First-principles data

1. ZrTi2Pd9 in P4/mmm: r2SCAN nearest-neighbour spacing d(Pd–Pd) 2.75 Å, d_NN(Ti–Pd) 2.75 Å, d_NN(Zr–Pd) 2.78 Å
2. SrSnGeBr6 in P42nm: r2SCAN+rVV10 d_NN(Ge–Br) 2.77 Å, d_NN(Sn–Br) 2.96 Å, d_NN(Sr–Br) 3.00 Å
3. Y2GeRuO8 in C2: r2SCAN d_NN(Ge–O) 1.75 Å, d_NN(Ru–O) 1.81 Å, d_NN(Y–O) 2.24 Å
4. ZnIBr in Ima2: r2SCAN+rVV10 d_NN(Zn–Br) 2.44 Å, d_NN(Zn–I) 2.61 Å
5. YCrGe3 in P63/mmc: r2SCAN d_NN(Cr–Ge) 2.51 Å, nearest-neighbour spacing d(Ge–Ge) 2.51 Å, d_NN(Y–Ge) 3.05 Å
6. C6I2F4 in P21/c: r2SCAN+rVV10 d_NN(C–F) 1.33 Å, nearest-neighbour spacing d(C–C) 1.39 Å, d_NN(C–I) 2.07 Å
7. Sc3Rh4Sb in R-3m: r2SCAN d_NN(Sc–Rh) 2.71 Å, d_NN(Rh–Sb) 2.81 Å
8. PbLaCoSbO6 in Pc: r2SCAN+U d_NN(Sb–O) 1.98 Å, d_NN(Co–O) 2.10 Å, d_NN(La–O) 2.43 Å, d_NN(Pb–O) 2.50 Å
9. Ta2NbRu3 in P4/mmm: r2SCAN d_NN(Ta–Ru) 2.63 Å, d_NN(Nb–Ru) 2.89 Å
10. LaSc8 in I4/mmm: r2SCAN nearest-neighbour spacing d(Sc–Sc) 3.09 Å, d_NN(La–Sc) 3.37 Å
11. ZnFeSnO4 in P4122: r2SCAN+U d_NN(Fe–O) 1.99 Å, d_NN(Sn–O) 2.04 Å, d_NN(Zn–O) 2.08 Å
12. La6Rh2N in P21/c: r2SCAN d_NN(La–N) 2.51 Å, d_NN(La–Rh) 2.71 Å
13. LaGeSi in I-4m2: r2SCAN nearest-neighbour spacing d(Si–Si) 2.35 Å, d_NN(Ge–Si) 2.48 Å, d_NN(La–Ge) 3.23 Å
14. Rb4U3PuO12 in C2/m: r2SCAN+U d_NN(U–O) 2.06 Å, d_NN(Pu–O) 2.23 Å, d_NN(Rb–O) 3.05 Å
15. VNiIr2 in R-3m: r2SCAN d_NN(Ni–Ir) 2.55 Å, d_NN(V–Ir) 2.57 Å
16. NpGa2 in P6/mmm: r2SCAN nearest-neighbour spacing d(Ga–Ga) 2.45 Å, d_NN(Np–Ga) 3.22 Å
17. Sr4CaSi3 in I4/mcm: r2SCAN nearest-neighbour spacing d(Si–Si) 2.48 Å, d_NN(Sr–Si) 3.21 Å, d_NN(Ca–Si) 3.22 Å
18. BaAg3F6 in Cmmm: r2SCAN d_NN(Ag–F) 2.10 Å, d_NN(Ba–F) 2.60 Å
19. C20H12Cl2N2 in P-1: r2SCAN+rVV10 d_NN(C–H) 1.08 Å, d_NN(C–N) 1.32 Å, nearest-neighbour spacing d(C–C) 1.37 Å, d_NN(C–Cl) 1.74 Å
20. MnFeCuGe2 in Pmma: r2SCAN d_NN(Fe–Ge) 2.38 Å, d_NN(Mn–Ge) 2.49 Å, nearest-neighbour spacing d(Cu–Cu) 2.54 Å
21. TlZnBe3F9 in P-6c2: r2SCAN d_NN(Be–F) 1.53 Å, d_NN(Zn–F) 2.02 Å, d_NN(Tl–F) 2.82 Å
22. ThNi2P2 in P4/nmm: r2SCAN d_NN(Ni–P) 2.28 Å, d_NN(Th–Ni) 3.02 Å
23. Ti4ZnBi in Cmmm: r2SCAN nearest-neighbour spacing d(Ti–Ti) 2.77 Å, d_NN(Ti–Zn) 2.84 Å, d_NN(Ti–Bi) 2.88 Å
24. Hf3Zr4 in P63/m: r2SCAN nearest-neighbour spacing d(Hf–Hf) 3.14 Å, d_NN(Hf–Zr) 3.16 Å, nearest-neighbour spacing d(Zr–Zr) 3.17 Å